Simulation summary

compound & space group & case & method & remark & result \\
\hline
W2SeO9 & P4/mmm & same cell size and shape as W2MoO9 & DFT (LDA) & doubtful: the average over energy may be far from the value at the Fermi level itself, and can even change the other way & density of states within about 0.4 eV of the Fermi energy 0.368 states/eV per atom \\
Cd2SeTe & R-3m & +2.4% uniaxial strain along [0001] & DFT-PBE & - & density of states within about 0.2 eV of the Fermi energy 0.305 states/eV per atom; mean Fermi speed 4.675 10⁵ m/s; E_strain 2.536 meV per atom; uniaxial stress σ (positive in tension) 1.357 GPa \\
AgTi3 & Pm-3m & -2% isotropic strain within the (001) plane & DFT-PBEsol & doubtful: differences from other cells or methods may come from unequal k-meshes, smearings or other settings & max. atomic spin moment ms 0.001 μ_B \\
Mg3SSe2 & P3m1 & ε_[11-20] = -0.5%, uniaxial & PBE0@PBE & - & calculated electronic band gap 4.19 eV \\
SnTiBa2O6 & Fm-3m & - & PBEsol+U & - & average volume per atom 13.3 Å3/atom \\
TiTaHf2N4 & Cmmm & - & DFT-PBEsol & - & density of states within about 0.2 eV of the Fermi energy 0.394 states/eV per atom \\
MgLu2Ta & Fm-3m & - & vdW-DF-cx & - & density of states within about 0.2 eV of the Fermi energy 2.030 states/eV per atom; mean Fermi speed 1.885 10⁵ m/s \\
InScYN3 & P3m1 & +0.8% isotropic strain within the (10-10) plane & DFT-PBEsol & - & static dielectric constant ε0 48.6 \\
InGaAl2Sb4 & P1 & P1 order with 54% unlike pairs & DFT-PBEsol & - & calculated electronic band gap 0.32 eV \\
D022 Al3Ti & - & - & DFT-PBEsol & without LO-TO splitting & ω_max(Γ) 350 cm-1 \\
AlCu2Ag & R-3m & - & PET-MAD-S 1.6 (machine-learned potential) & - & C44 31.22 GPa \\
Cu6AlGe & Pmm2 & - & DFT-r2SCAN & - & average volume per atom 12.2 Å3/atom \\
Zn2SSe & P3m1 & pressurized to 3 GPa & DFT (LDA) & without LO-TO splitting & ω_max(Γ) 377 cm-1 \\
MnCuO2 & P-1 & pressurized to 2.5 GPa & DFT-PBEsol & - & net spin moment 0.00 μB per atom \\
CdHgTe2 & Pmn21 & - & DFT-r2SCAN & - & average volume per atom 35.4 Å3/atom \\
AlZnScC2 & P-4m2 & - & RPBE & - & calculated smallest valence-to-conduction band gap at the same k-point 0.684 eV \\